DFT results

| Formula | Case | Theory | Remark | Nuclear quadrupole coupling constant C_Q of ¹⁷O [MHz] |
|---|---|---|---|---|
| a-InGaZnO₄ | O atom (bonded to 1 In, 1 Ga and 1 Zn at 1.86 to 2.21 Å), defect-free, quenched sample 4 | HSE06 on r2SCAN geometries | such values missed their lab check; a learned potential made the glass | -3.11 |
| amorphous indium zinc oxide with an atomic In:Zn ratio of 1:3 | O atom (bonded to 2 In and 2 Zn; 3.39 Å from the defect) at interstitial H (charge -1; as H on metal; nearest metals Zn at 1.8 Å, Zn at 1.9 Å, In at 2.1 Å, Zn at 2.9 Å and Zn at 3.0 Å) | LAK on r2SCAN geometries | such values missed their lab check; a learned potential made the glass; usually not the lowest form at this charge | 2.08 |